First-principles data

| crystal | system | method | remark | O 1s XPS peak position on a binding-energy scale zeroed at the adsorbate-free surface's vacuum level and calibrated with one measured line [eV] | O 1s chemical shift referenced to the substrate's own O 1s line [eV] |
|---|---|---|---|---|---|
| amorphous SiO2 with a surface OH density of 4.1 nm⁻² | O atom (in C4H10AlO; bonded to C and Al; accepting an H bond from O) of reacted AlMe2(OiPr) (split into C4H10AlO (on O) and CH3 (on Si)), adsorbed at an areal density of 0.69/nm² | PBEsol ΔSCF on r2SCAN+rVV10 geometries | its lab check passed, but had no case like this; one small patch, and a learned potential made the glass; the surface is metastable, as it has a lower form; other products may be lower | 537.53 | -0.63 |